First-principles data

crystal	space group	method	remark	net magnetic moment μ [μB/atom]
LaP7	P21/c	HSE	-	0.00
Ga2TeSe4	I4/m	HSEsol	-	0.00
pentasulfur hexanitride	C2/c	r²SCAN	-	0.00
Sn2V	Fddd	GGA-PBEsol	-	0.00
CuBe2GaTe4	I-42m	r2SCAN+rVV10	-	0.00
thortveitite-type scandium digermanate	-	HSE	-	0.00
hexagonal perovskite Ba5Nb4O15	-	r²SCAN	-	0.00
Mn2S6Zr	P-3m1	r2SCAN+rVV10	the magnetic order is undecided	0.67
CaCs3Cu4O32S8	P1	r2SCAN+U	the magnetic order is undecided	0.06
Au4HfMg	C2/m	r²SCAN	-	0.00
LuAM (LuAM)	-	r²SCAN	-	0.00
CuPd72Si23	P1	r²SCAN	-	0.00
FePd2Pt2	C2/m	r²SCAN	-	0.95
AlGeTa	Fdd2	r²SCAN	-	0.00
NbVW2	Immm	r²SCAN	-	0.00
La4Ir2I	R-3m	r2SCAN+rVV10	-	0.00
BIn7La24O48	Cm	r2SCANh	-	0.00
LiO6TaTe	P-421m	r2SCAN+rVV10	-	0.00
ordered Mg0.4Cd0.2Zn0.4S	I-4m2	r2SCAN+rVV10	-	0.00
ThFeAsN	P4/nmm	r²SCAN	-	0.00
Al36MnTi36Zr35	R-3m	GGA-PBEsol	the magnetic order is undecided	0.02
Al4CN3Ti8	P-3m1	r²SCAN	-	0.00
Ag3O4	P21/c	r²SCAN	the magnetic order is undecided	0.09
Ca3Pd4Si4N3	I4/mmm	r²SCAN	-	0.00
ordered Cd0.8Zn0.2S	Cmc21	r²SCAN	-	0.00
Na2Se3Sn2	I213	r²SCAN	-	0.00
GeTi	P213	r²SCAN	-	0.00
CdCu2GeTe4	I-42m	r²SCAN	-	0.00
Cu7Ge	P21/m	r²SCAN	-	0.00
scandium metaphosphate	Cc	r²SCAN	-	0.00
IrO6Y3	R-3	HSE	-	0.00
BaNd2Cr2O7	I4/mmm	r²SCAN	4f moments left out	0.00